hybrid DFT (HSE06) predicts that the (10-10) surface of hexagonal-diamond Ge in P63/mmc (10.4 Å film, hydrogen-capped) has an electron affinity of 3.3 eV. DFT-PBEsol predicts that the rubidium sulphide (010) surface in Pnma (10.1 Å film) has an electron affinity of 1.3 eV. vdW-DF-cx gives N substituting for C in Zr3C2 in R-3c (6.25% N) a density of states within about 0.4 eV of the Fermi level of 0.624 states/eV per atom. r2SCAN+D3(BJ) predicts that a sheet of WMoS3Se in Cm (2 layers) (remark: doubtful) has an ionization potential of 5.8 eV. PBE+D3(BJ)+SOC predicts that the zincblende magnesium selenide (110) surface in F-43m (10.5 Å film) has a theoretical band gap of 2.7 eV. As measured, bulk MgSe (zinc blende, F-43m) has a band gap of 4.05 eV (300 K). DFT-PBEsol predicts that the (11-20) surface of MnSiSb2 in P3m1 (8.1 Å film) has a net magnetic moment of 0.7 μB per atom. DFT-PBE gives CoNiCu in Imm2 a volume of 11 Å³ per atom. DFT-PBEsol predicts that Hf2GeN2O3 in Cmc2_1 has a highest zone-centre vibration of the computed cell of 744.9 cm⁻¹. DFT-PBE predicts that the GST124 (10-11) surface in R-3m (7.3 Å film) has a work function of 4.6 eV. DFT (LDA) predicts that Pb substituting for Sn in bct Sn in I4/mmm (3.12% Pb) has a density of states within about 0.4 eV of the Fermi level of 0.554 states/eV per atom. LAK predicts that a neutral N vacancy (site 3 of 8) in Ge5SiN8 in Pm (28-atom cell, from the pure elements) (remark: doubtful: it includes the strain energy of another functional's geometry) has a formation energy of 3.1 eV. DFT (LDA) predicts that Zn replacing Si in CaF2-type cobalt disilicide (1 in 16) has a density of states within about 0.4 eV of the Fermi level of 0.430 states/eV per atom. DFT (r2SCAN) predicts that a neutral Sb vacancy (site 4 of 4) in B4AlNSb4 in Cm (30-atom cell, from the pure elements) has a formation energy of 4.9 eV. optB88-vdW predicts that the Nb2SiC (110) surface in P4/mmm (9.7 Å film) has a work function of 4.9 eV. PW91 gives the In3PAsSb (010) surface in Imm2 (8.7 Å film) a theoretical smallest direct gap of 0.683 eV. DFT-PBEsol predicts that a neutral N vacancy (next to 3 Al and 3 Sc) in Sc3Al2N5 in C2/m (30-atom cell, from the pure elements) has a formation energy of 3.6 eV.